Q: What does r²SCAN+D3(BJ) give for OI2 (space group I41/amd, No. 141) (remark: without LO-TO splitting)?
A: The highest optical phonon frequency at Γ is 434 cm-1.